| crystal | space group | theory | mh* (harmonic average over directions) [m₀] |
|---|---|---|---|
| MgK2I4 | Cmmm, no. 65 | rMGGAC | 1.037 |